{"formula": "orthorhombic HfIrCoIn intermetallic", "sg": "Imm2, orthorhombic", "xc": "DFT-PBEsol", "atomic volume [Å3/atom]": 15.9}